Simulation summary

[r2SCAN+rVV10] YPd3Al2 (P63/mmc): total magnetic moment per atom = 0.00 Bohr magnetons per atom
[DFT-r2SCAN] Al31YC16Se8S8 (P1): total magnetic moment per atom = 0.00 Bohr magnetons per atom
[DFT-r2SCAN] orthorhombic Mo3Al2O12: total magnetic moment per atom = 0.00 Bohr magnetons per atom
[DFT-r2SCAN] Li5SbO5 (C2/m): total magnetic moment per atom = 0.00 Bohr magnetons per atom
[r2SCAN+rVV10] Pb2CaBr6 (R-3m): total magnetic moment per atom = 0.00 Bohr magnetons per atom
[r2SCAN+rVV10] AlAgNa2P2 (Cmce): total magnetic moment per atom = 0.00 Bohr magnetons per atom
[r2SCAN+rVV10] MoRh7Se36Cl24 (P1) (remark: the magnetic order is undecided): total magnetic moment per atom = 0.04 Bohr magnetons per atom
[r2SCAN+rVV10] Sc3Ni2Ir (P-3m1): total magnetic moment per atom = 0.02 Bohr magnetons per atom
[HSE06+D3] AlInCu2Se4 (I-4): total magnetic moment per atom = 0.00 Bohr magnetons per atom
[DFT-r2SCAN] Ca12SeO11F12 (P1): total magnetic moment per atom = 0.00 Bohr magnetons per atom
[DFT-r2SCAN] LiZnN (F-43m): total magnetic moment per atom = 0.00 Bohr magnetons per atom
[r2SCAN+rVV10] sillenite Bi12GeO20: total magnetic moment per atom = 0.00 Bohr magnetons per atom